CH3OH* + F* -> CH3O* + HF* on Mo (111)
functional: harmonic transition-state theory on rev-vdW-DF2
remark: this method missed its lab check on barriers; a lower minimum lies just before the saddle
log10 of the forward rate constant in s⁻¹ at 200 °C, per site at unit coverages: 8.7
log10 of the forward rate constant in s⁻¹ at 300 °C, per site at unit coverages: 9.4
log10 of the forward rate constant in s⁻¹ at 400 °C, per site at unit coverages: 9.8

reaction Ru(cyclo[C(CH(CH2)(CH3))CHCHC(CH3)CHCH])(chd)* → Ru(chd)* + cyclo[C(CH(CH2)(CH3))CHCHC(CH3)CHCH]* on Ru(10-15), chd: 1,3-cyclohexadiene
functional: harmonic transition-state theory on optB88-vdW//rev-vdW-DF2
remark: the same calculation in rev-vdW-DF2 missed its lab check on barriers; the barrier may be too low, as DFT didn't follow the whole path
log10 k_fwd (s⁻¹) at 200 °C: 12.2
log10 k_fwd (s⁻¹) at 300 °C: 12.3
log10 k_fwd (s⁻¹) at 400 °C: 12.4
base-10 logarithm of the per-site reverse rate constant in s⁻¹ at 300 °C and unit coverages: 2.2

the reaction CH3C(C)O* → CH3CO* + C* on Rh(111)
functional: harmonic transition-state theory on rev-vdW-DF2
remark: this method missed its lab check on barriers
log10 k_fwd (s⁻¹) at 200 °C: 6.8
log10 k_fwd (s⁻¹) at 300 °C: 7.9
log10 k_fwd (s⁻¹) at 400 °C: 8.6
base-10 logarithm of the per-site reverse rate constant in s⁻¹ at 300 °C and unit coverages: 6.1

reaction Ti(N(CH3)2)4* → Ti(N(CH3)2)3* + N(CH3)2* on Si-terminated C54-TiSi2(111) precovered with 17.6 Ti per nm², 1.82 nm² cell
functional: harmonic transition-state theory on RPBE//rev-vdW-DF2
remark: the program warned about an electronic state; the barrier may be too high, as the path starts above the reactants' lowest state; may be too fast, as any rise to the separated fragments isn't counted
log10 k_fwd (s⁻¹) at 200 °C: 4.5
log10 k_fwd (s⁻¹) at 300 °C: 5.8
log10 k_fwd (s⁻¹) at 400 °C: 6.6

SiH2F* → SiH2* + F* on Ir(211)
functional: harmonic transition-state theory on RPBE//rev-vdW-DF2
remark: a pose with a barely broken bond is lower
log10 k_fwd (s⁻¹) at 200 °C: 3.2
log10 k_fwd (s⁻¹) at 300 °C: 4.8
log10 k_fwd (s⁻¹) at 400 °C: 6.0